First-principles data

Crystal & Space group & Case & Theory & Remark & Specific surface energy [J m-2] \\
\hline
NaBa$_{12}$Ag$_6$ & Im$\bar{3}$ & (100) surface & r²SCAN & - & 0.4 \\
LaLuB2O6 & P-1 & (11-1) surface & r²SCAN & - & 1.0 \\
Mg$_2$CuZn$_3$ & P6$_3$/mmc & (10$\bar{1}$0) surface & r²SCAN & - & 1.2 \\
Tl$_3$AgI$_4$ & Pmmn & (110) surface & r²SCAN+rVV10 & - & 0.3 \\
Co$_2$NbAl & P6$_3$/mmc & (0001) surface & r²SCAN & - & 2.5 \\
Mn$_2$CoAs$_3$ & R$\bar{3}$m & (01$\bar{1}$8) surface & r²SCAN & - & 0.9 \\
K$_2$Ba$_5$F$_{12}$ & P1 & (02$\bar{1}$) surface & r²SCAN+rVV10 & - & 0.4 \\
LuNi$_3$Cu$_2$ & R3m & (01$\bar{1}$5) surface, non-spin-polarized & r²SCAN & - & 2.0 \\
rhombohedral WS$_2$ & - & (0001) surface & r²SCAN+rVV10 & - & 0.2 \\
Cs$_3$Lu$_3$HfO$_8$ & P6$_3$/m & (0001) surface & r²SCAN & may be polar & 1.5 \\
Y$_2$AlN$_3$ & Pnma & (012) surface & r²SCAN & - & 1.4 \\
SrLu$_2$O$_4$ & Cmcm & (131) surface & r²SCAN & - & 1.2 \\
NaLiSn2N2 & Pmn21 & (110) surface & r²SCAN+rVV10 & - & 0.9 \\
In$_{19}$AlSb$_4$As$_{16}$ & P1 & ($\bar{1}$12) surface & r²SCAN & - & 0.5 \\
Zr$_8$C$_2$N & C2/m & (001) surface & r²SCAN+rVV10 & - & 1.9 \\
ordered In$_{0.5}$Ga$_{0.5}$As & Pna2$_1$ & (010) surface & r²SCAN+rVV10 & - & 0.7 \\
TiTa$_2$C$_2$ & R$\bar{3}$m & (01$\bar{1}$5) surface & r²SCAN & - & 2.4 \\
Zr$_5$Ge$_2$ & C2/c & (10$\bar{1}$) surface & r²SCAN & perhaps lowered by a distortion & 1.9 \\
Ba$_6$IrGa$_2$ & P$\bar{6}$2m & (0001) surface & r²SCAN & - & 0.4 \\
BaSr3Be4F16 & Pm & (210) surface & r²SCAN & - & 0.4 \\
NaBiS$_2$ & C2/c & (22$\bar{1}$) surface & r²SCAN & - & 0.3 \\
HfCoP & Pnma & (101) surface, non-spin-polarized & r²SCAN+rVV10 & - & 2.6 \\
Sr$_4$SnSe$_2$S$_3$ & R$\bar{3}$m & (0001) surface & r²SCAN & may be polar & 1.6 \\
Sm3Si2B12 & Cmmm & (010) surface & r²SCAN & - & 1.5 \\
Sc$_9$Ti$_3$N$_{13}$ & R3 & (21$\bar{3}$1) surface & r²SCAN & - & 1.5 \\
Fe$_3$NiAl$_4$ & P4/mmm & (201) surface & r²SCAN & - & 1.9 \\
Zr4SnB2N2 & Pmmn & (001) surface & r²SCAN & - & 0.3 \\
La2AlRhO6 & P21/c & (001) surface & r²SCAN & - & 1.5 \\
Sr$_{29}$La$_2$O$_{32}$ & Cmmm & (010) surface & r²SCAN & - & 0.6 \\
LiCaLaTeO$_6$ & Pc & (10$\bar{1}$) surface & r²SCAN & - & 1.0 \\
SiSbH & P$\bar{3}$m1 & (01$\bar{1}$1) surface & r²SCAN+D4 & - & 0.2 \\
HfTa$_3$Si$_2$ & Fmm2 & (100) surface & r²SCAN & - & 2.6 \\